Computed values

We ran a mean-field microkinetic model on rev-vdW-DF2 (worse than guessing on published processes) on the Ru₃(CO)₁₂/purge/AlH₃(N(CH₃)₃)/purge sequence for thermal RuAl ALD on Al/Ru-terminated RuAl(110) (doses: 10 Pa for 2 s then 100 Pa for 10 s, with 5 s purges) (remark: this model missed its lab check; growth from the precursor alone may be false; the model has no sink for the precursor's carbon, so any that stays limits growth; the cycles deposit an excess of the co-reactant's metal, with solid Al2O3 favoured; the co-reactant alone keeps depositing its own metal) and found that its net Al loading per cycle at T = 100 °C is 3.4e+06 atoms/nm² and its net Ru loading per cycle at T = 100 °C is 0.0091 atoms/nm².

When thermal ALD of NiAl on Al/Ni-terminated NiAl(110) from NiCp(NO), then Al(CH₃)₂Cl, then H₂ (doses: 10 Pa for 2 s then 100 Pa for 10 s then 100 Pa for 10 s, with 5 s purges) is calculated with a mean-field microkinetic model on r2SCAN+rVV10//rev-vdW-DF2 (worse than guessing on published processes) (remark: this model missed its lab check; the model has no sink for the precursor's carbon, so any that stays limits growth; saturation is unsure, as dense layers rebuild the surface; no growth of NiAl, with solid Al2O3 favoured; that may be false, as this functional puts deposition too far uphill; not yet steady), the net Al loading per cycle at T = 300 °C is 0.17 atoms/nm² and the net Ni loading per cycle at T = 300 °C is 0.048 atoms/nm².

We ran a mean-field microkinetic model on RPBE//rev-vdW-DF2 (worse than guessing on published processes) on Ti(C₆H₆)₂/Al(CH₃)₂Cl/H₂ thermal ALD of Al₃Ti (dosed in that order) on Al-terminated Al₃Ti(110) (doses: 10 Pa for 2 s then 100 Pa for 10 s then 100 Pa for 10 s, with 5 s purges) (remark: this model missed its lab check; the model has no sink for the precursor's carbon, so any that stays limits growth; no growth of Al3Ti, with solid TiC favoured; that may be false, as this functional puts deposition too far uphill) and found that its net Al loading per cycle at T = 100 °C is -0.022 atoms/nm² and its net Ti loading per cycle at T = 100 °C is 0.00 atoms/nm².

We ran a mean-field microkinetic model on rev-vdW-DF2 (worse than guessing on published processes) on Ni₂Al₃ grown by thermal ALD on Al-terminated Ni₂Al₃(101̄1) with the pulse sequence (EtCp)2Ni → Al(CH₃)₃ (doses: 10 Pa for 2 s then 100 Pa for 10 s, with 5 s purges) (remark: this model missed its lab check; the model has no sink for the precursor's carbon, so any that stays limits growth; saturation is unsure, as dense layers rebuild the surface; no growth of Ni2Al3, with solid C favoured; that may be false, as this functional puts deposition too far uphill) and found that its net Al loading per cycle at T = 200 °C is 0.00 atoms/nm², its net Ni loading per cycle at T = 200 °C is 0.00 atoms/nm², its net Al loading per cycle at T = 300 °C is 0.027 atoms/nm² and its net Ni loading per cycle at T = 300 °C is 0.00 atoms/nm².

We ran a mean-field microkinetic model on rev-vdW-DF2 (worse than guessing on published processes) on thermal ALD of CoAl with dicarbonyl(cyclopentadienyl)cobalt(I), Al(CH₃)₂Cl and H₂ dosed in that order onto the (110) face of CoAl terminated by both aluminum and cobalt (doses: 10 Pa for 2 s then 100 Pa for 10 s then 100 Pa for 10 s, with 5 s purges) (remark: this model missed its lab check; the model has no sink for the precursor's carbon, so any that stays limits growth; no growth of CoAl, with solid Al2O3 favoured; that may be false, as this functional puts deposition too far uphill; not yet steady) and found that its net Al loading per cycle at T = 100 °C is 0.012 atoms/nm² and its net Co loading per cycle at T = 100 °C is 0.012 atoms/nm².

We ran a mean-field microkinetic model on rev-vdW-DF2 (worse than guessing on published processes) on thermal ALD of CuAl2 on Al-terminated θ-CuAl2(001) from [CuI]3, then Al(C2H5)3 (doses: 10 Pa for 2 s then 100 Pa for 10 s, with 5 s purges) (remark: this model missed its lab check; growth may be false or begin too cold, as the functionals may put it too far downhill; growth from the precursor alone may be false; saturation is unsure, as dense layers rebuild the surface; unlimited, CVD-like growth from an endless supply of gas, off the film's composition, with solid C favoured; the amount may depend on the film's assumed reach; not yet steady) and found that its net Al loading per cycle at T = 200 °C is 23 atoms/nm² and its net Cu loading per cycle at T = 200 °C is 30 atoms/nm².

We ran a mean-field microkinetic model on RPBE//rev-vdW-DF2 (worse than guessing on published processes) on thermal ALD of ZrAl3 on Al-terminated D023-ZrAl3(110) from ZrCpCl3, then Al(CH3)2Cl, then H2 (doses: 10 Pa for 2 s then 100 Pa for 10 s then 100 Pa for 10 s, with 5 s purges) (remark: this model missed its lab check; the model has no sink for the precursor's carbon, so any that stays limits growth; no growth of ZrAl3; that may be false, as this functional puts deposition too far uphill) and found that its net Al loading per cycle at T = 100 °C is 0.00 atoms/nm², its net Zr loading per cycle at T = 100 °C is 0.00 atoms/nm², its net Al loading per cycle at T = 200 °C is -0.042 atoms/nm² and its net Zr loading per cycle at T = 200 °C is 0.00 atoms/nm².

We ran a mean-field microkinetic model on r2SCAN+rVV10//rev-vdW-DF2 (worse than guessing on published processes) on thermal ALD of CuAl on Al/Cu-terminated η2-CuAl(001) (axes b < c < a) from [Cu(iPr-amd)]2, then Al(CH3)2Cl, then H2 (doses: 10 Pa for 2 s then 100 Pa for 10 s then 100 Pa for 10 s, with 5 s purges, iPr-amd: N,N'-diisopropylacetamidinate) (remark: this model missed its lab check; growth from the precursor alone may be false; the precursor already loosens a ligand as it lands; the model has no sink for the precursor's carbon, so any that stays limits growth; saturation is unsure, as dense layers rebuild the surface; no growth of CuAl; that may be false, as this functional puts deposition too far uphill; not yet steady) and found that its net Al loading per cycle at T = 100 °C is 0.00 atoms/nm² and its net Cu loading per cycle at T = 100 °C is 0.017 atoms/nm².

When Al₃Ta grown by thermal ALD on Al-terminated Al₃Ta(110) with sequential pulses of Ta(CH₃O)₅ and then Al(CH₃CH(CH₂)CH₃)3 (doses: 10 Pa for 2 s then 100 Pa for 10 s, with 5 s purges) is calculated with a mean-field microkinetic model on rev-vdW-DF2 (worse than guessing on published processes) (remark: this model missed its lab check; the model has no sink for the precursor's carbon, so any that stays limits growth; saturation is unsure, as dense layers rebuild the surface; no growth of Al3Ta, with solid Al2O3 favoured; that may be false, as this functional puts deposition too far uphill; the co-reactant alone keeps depositing its own metal; not yet steady; a gap in growth may be false, as a full layer can jam in the model), the net Al loading per cycle at T = 300 °C is 0.81 atoms/nm² and the net Ta loading per cycle at T = 300 °C is 0.00 atoms/nm².